First-principles data

B1 HfC, (0 0 1) surface plane, 4.6 Å thick film | PBEsol (remark: doubtful: it includes the strain energy of another functional's geometry) | surface energy per unit area: 2.08 J/m² [experimental value: HfC (phase not stated): mean surface energy = 1.825 J/m² (1773 K, multiphase equilibrium)]
TaAl in R-3m, (11-20) surface plane, 4.4 Å thick film | PET-OMat-S (machine-learned potential) | surface energy per unit area: 1.71 J/m²
orthorhombic WP2, (0 1 0) surface plane, 11.2 Å thick film | PBE | surface energy per unit area: 1.40 J/m²
PdSb2 in Pa-3, (1 1 1) surface plane, 11.2 Å thick film | WC (remark: doubtful: it includes the strain energy of another functional's geometry) | surface energy per unit area: 1.00 J/m²
B2 CsI, (1 1 0) surface plane, 19.1 Å thick film | PBEsol | surface energy per unit area: 0.13 J/m²
Hg4ZnS5 in R3m, (11-20) surface plane, 4.2 Å thick film | LDA (remark: doubtful: it includes the strain energy of another functional's geometry) | surface energy per unit area: 0.29 J/m²
FeSi-type RuSi in P2_13, (0 0 1) surface plane, 9.4 Å thick film | PBE+D2 (remark: doubtful: it includes the strain energy of another functional's geometry) | surface energy per unit area: 2.77 J/m²
ε-Cu3Sn in Pmmn, (1 0 0) surface plane, 4.3 Å thick film | PBEsol+D3(BJ) (remark: doubtful: it includes the strain energy of another functional's geometry) | surface energy per unit area: 1.80 J/m²
TaNbAsP in Imm2, (100) surface, 6.7 Å film | PBE | surface energy per unit area: 2.34 J/m²
ScInO3 in R3c, (11-20) surface plane, 10.8 Å thick film | r²SCAN | surface energy per unit area: 1.56 J/m²
GaInAsSb in R3m, (11-20) surface plane, 8.6 Å thick film | PET-MAD-S 1.6+D3(BJ) (machine-learned potential) | surface energy per unit area: 0.68 J/m²
cooperite (PtS), (1 0 1) surface plane, 12.1 Å thick film | r²SCAN | surface energy per unit area: 0.91 J/m²
Ag, (1 1 0) surface plane, 4.2 Å thick film | revPBE (remark: doubtful: it includes the strain energy of another functional's geometry) | surface energy per unit area: 0.70 J/m² [experimental value: Ag (Fm-3m): mean surface energy = 1.14 J/m² (crystal-vapour)]
In2O3 in Pbcn, (010) surface, 5.5 Å film | r²SCAN+D3(BJ)-ATM | surface energy per unit area: 1.65 J/m²
L11 PtCo, (11-20) surface plane, 4.1 Å thick film | PBE | surface energy per unit area: 2.01 J/m²
Pb2SnTiO6 in I4/m, (1 0 0) surface plane, 11.4 Å thick film | SevenNet-l3i5 (machine-learned potential) | surface energy per unit area: 0.75 J/m²